DFT results

At the HSE06 level, a B<sub>Al</sub><sup>0</sup> center in Al1 B4 Ti3 in Pmmm, no. 47 (32-atom cell) shows a density of states within about 0.4 eV of the Fermi level of 0.295 states/eV per atom. At the MS-PBEl level, a V<sub>Ti</sub><sup>0</sup> center (next to 12 Ti) in Ti4 Zn1 in I4/mmm, no. 139 (25-atom cell) shows a density of states within about 0.4 eV of the Fermi level of 1.158 states/eV per atom.